First-principles data

When the Ga_{Al}-Cu_{i} complex in alpha-aluminum(III) oxide [R-3c] (charge 0, spin 1/2, about C3 symmetry, nucleus: O with 3 Al at 1.80 to 1.90 Å and 1 Cu at 2.16 Å, 2.31 Å from the atom with the most spin, mean of 3 alike) is calculated with r2SCAN on HSE06 geometries (remark: this charge is never the stable one), the ¹⁷O quadrupole coupling constant is -1.95 MHz and the net unpaired spin inside the atomic Voronoi polyhedron is 0.112 electrons.

We ran r2SCAN on Cd-substituted AlAs (F-43m, 3.12% Cd occupancy on the Al site, 6.8×10²⁰ cm⁻³) (periodic dopants in charge state q = 0, undoped lattice parameters from r2SCAN, w/o SOC) (remark: not checked against measurements) and found that its E_F depth below E_V (undoped host in the RBA, same hole density p) is 0.144 eV and its density of states at the Fermi energy for a rigid-band model of the pristine host with equal hole density is 7e+21 per eV per cm³.

When C on O's site next to interstitial Cu in alpha-quartz SiO2 [P3221] (in its lowest form at each charge) is calculated with DD-r2SCAN (remark: the spin is unsure; the supercell may bias an open shell's anisotropy; not checked against measurements), the minimum eigenvalue of the elastic dipole tensor P(q = +1), electron chemical potential at the VBM (positive for a defect that expands the host) is 1.4 eV, the intermediate principal value of the force dipole tensor (elastic dipole, positive for dilation of the crystal) in the +1 charge state, E_F at the valence band top is 2.0 eV and the P_1 in the +1 charge state for E_F = E_v (elastic dipole principal values ordered P_1 ≥ P_2 ≥ P_3, positive for dilatation of the crystal) is 8.5 eV.

When the reaction N2H4 → NHNH2* + H* (dissociative adsorption) on Cu(111) clean surface (in-plane supercell area 0.88 nm²) is calculated with r2SCAN+rVV10, the q_Bader of the reacting Cu atom at the TS is 0.24 e, the q_Bader of the reacting N atom at the TS is -0.69 e and the q_Bader of the reacting H atom at the TS is -0.06 e.

When one H2 molecule in CaMgSi2O6 with an amorphous structure (energetically preferred site in one glass model, centered 2.4 Å from the nearest atom of the unperturbed network, closest approach H–O at 2.18 Å, guest at rest) is calculated with r2SCAN+rVV10 (remark: a learned potential made the glass), the maximum guest harmonic frequency in the frozen-host approximation is 4290 cm^-1, the harmonic vibrational frequency of the guest's 2nd highest mode with the glass atoms frozen is 710 cm^-1, the 3rd highest harmonic eigenfrequency of the guest with the glass immobilised is 510 cm^-1, the 4th highest harmonic vibrational wavenumber of the guest in the rigid glass is 490 cm^-1, the 5th highest harmonic vibrational wavenumber of the guest in the rigid glass is 320 cm^-1 and the 6th highest harmonic vibrational wavenumber of the guest in the rigid glass is 180 cm^-1.

We ran RPBE//rev-vdW-DF2 on the splitting of surface-bound Si3H8 into adsorbed SiH3SiH2SiH2 and one hydrogen adatom on the silicon-terminated (112) face of tetragonal MoSi2 precovered with 6.5 bromine atoms per square nanometer (slab cell with a surface area of 1.24 nm²) (remark: the layer has a lower arrangement that the search missed; the surface itself rearranges; the layer rearranges into a higher form than its reference, and a lower one may exist; it binds differently on the clean surface) and found that its ΔE_TS relative to the clean surface (gas-phase reference for both) is 1.37 eV.

When an In atom (bonded to 6 O at 2.17 to 2.42 Å) in a-In-Zn-O (cation ratio In:Zn = 2:1) (defect-free, melt-quenched sample 7) is calculated with r2SCAN (remark: such values missed their lab check, which had only other elements; a learned potential made the glass), the ¹¹⁵In nuclear quadrupole coupling constant (C_Q) is -155 MHz and the electric field gradient asymmetry parameter is 0.69.

We ran DD-r2SCAN on Mg on Si's site next to Si on N's site in beta-Si3N4 [P63/m] (on the N site with 3 Si neighbours at a mean 1.74 Å, net spin 1 μB at charge -2 and 0 μB at charge -3) (remark: the pair isn't bound at some charges) and found that its total mass-weighted distortion ΔQ (-2/-3) is 2.52 amu^½ Å and its largest shift in atomic position between the relaxed -2 and -3 charge states is 0.26 Å.

When the aqueous cleavage of the Si-Si bond of SiH2(SiH3)-SiH3 (a cluster model of silicon) by F⁻ (no further explicit waters, etchant at 1 mol/L, associative path) is calculated with DLPNO-CCSD(T)/CBS//B3LYP-D4 plus ωB97M-V/SMD solvation (remark: this method missed its lab check; no saddle was found, so a constrained structure stands in for it; with so few waters the separated reactants lie too high, so the etchant seems too reactive), the ΔG of TS1 for Si-F bond formation at 25 °C with respect to the separate reactants is 7.1 kJ/mol and the G(TS2) − G(separated reactants) for the Si–Si bond-breaking step at 25 °C is 28.3 kJ/mol.

We ran PBEsol ΔSCF on r2SCAN geometries on the Al_{Hf}-Cu_{i} complex in baddeleyite-type hafnium(IV) oxide (charge +2, atom: O with 1 Cu at 1.81 Å, 1 Al at 2.19 Å and 2 Hf at 2.26 to 2.28 Å, 1.8 Å from the defect) (remark: such values missed their lab check; less sure, as charge may have moved towards the hole) and found that its O 1s core-level shift relative to the same site in the perfect crystal is 0.92 eV and its O 1s core-level shift with respect to the site-averaged pristine bulk value is 0.68 eV.

We ran RPBE on rescaled r2SCAN geometries on a freestanding [2-1-10]-oriented nanowire, 0.97 nm in diameter, of vanadium disilicide [P6222] (27 atoms/cell, cell formula V9Si18) (remark: this method missed its lab check on elements' work functions; partly reconstructed from the ideal cut) and found that its workfunction ϕ is 4.36 eV.

We ran HSE06 on r2SCAN+rVV10 geometries on a free-standing (011) film of 8 cation layers cut from polar orthorhombic (Pca21) Hf0.5Zr0.5O2 (polar axis c, Hf and Zr in alternate planes, with 1 × (O replaced by NH) on each face per 37 Å² cell) (remark: not checked against measurements; it may have no barrier to the lower form; sensitive to the arrangement of H; only metastable) and found that its difference in vacuum energy level, positively poled face minus negatively poled face is -1.21 eV.